Computed values

1. Pd2As3P (P1): PET-OMat-S (machine-learned potential) G_VRH 35.93 GPa, Hill-averaged Young's modulus 93.78 GPa, highest zone-center phonon frequency of the computed cell 351.5 1/cm, energy of mixing ΔE_mix (reference states: PdAs2 and PdP2, both in space group C2/c) 17.54 meV per atom, Poisson's ratio (Voigt–Reuss–Hill average) 0.305, longitudinal sound velocity v_l (polycrystalline) 4.418 km/s